Computed values

With r2SCAN+rVV10//rev-vdW-DF2, we obtain for the transfer of hfac from adsorbed Rh(hfac)(CO) to the Rh(111) surface to leave adsorbed Rh(CO) (hfac: hexafluoroacetylacetonate) (remark: the same calculation in rev-vdW-DF2 missed its lab check; the slab's lower magnetic state isn't used) an activation barrier relative to the adsorbed reactant of 0.60 eV. With optB88-vdW//rev-vdW-DF2, we obtain for breakdown of Ru(PF<sub>2</sub>)(PF<sub>3</sub>)<sub>2</sub> already adsorbed on ruthenium (0001) into Ru(PF<sub>3</sub>)<sub>2</sub>* and PF<sub>2</sub>* (remark: the same calculation in rev-vdW-DF2 missed its lab check) an activation barrier relative to the adsorbed reactant of 0.69 eV. With optB88-vdW//rev-vdW-DF2, we obtain for the reaction Al(Me-amd)(CH3)2* → Al(CH3)2* + Me-amd* on Al-terminated θ-CuAl2(001) (Me-amd: N,N'-dimethylacetamidinate) (remark: the same calculation in rev-vdW-DF2 missed its lab check) an activation barrier relative to the adsorbed reactant of 0.57 eV and a TS energy vs. gas-phase reactant of -1.35 eV. With r2SCAN+rVV10//rev-vdW-DF2, we obtain for the reaction Mo(CH2CHCH2)(Cp)* → Mo(Cp)* + CH2CHCH2* on Mo(110) (remark: the same calculation in rev-vdW-DF2 missed its lab check) an activation barrier relative to the adsorbed reactant of 0.63 eV. With rev-vdW-DF2, we obtain for the reaction Al(CH3)3* → Al(CH3)2* + CH3* on Al/Sc-terminated Al3Sc(111) precovered with 8.6 Cl per nm² (1.16 nm² cell) (remark: this method missed its lab check on clean surfaces' barriers) an activation barrier relative to the adsorbed reactant of 1.10 eV and a TS energy vs. gas-phase reactant of 0.56 eV. Calculations on *CHNH<sub>2</sub> → *NH<sub>2</sub> + *CH on the Si-terminated (10-12) facet of TaSi<sub>2</sub> with rev-vdW-DF2 (remark: this method missed its lab check; the surface itself rearranges) yield an activation barrier relative to the adsorbed reactant of 0.93 eV. Calculations on the reaction CH3C(CH2)C(CH2)CH2* → CH3C(CH)C(CH2)CH2* + H* on Al-terminated RuAl(100) with r2SCAN+rVV10//rev-vdW-DF2 (remark: the same calculation in rev-vdW-DF2 missed its lab check) yield an activation barrier relative to the adsorbed reactant of 1.22 eV. With optB88-vdW//rev-vdW-DF2, we obtain for *SiBrI → *SiI + *Br on NbSi<sub>2</sub>(10-12) (Si-terminated) (remark: the same calculation in rev-vdW-DF2 missed its lab check) an activation barrier relative to the adsorbed reactant of 0.13 eV.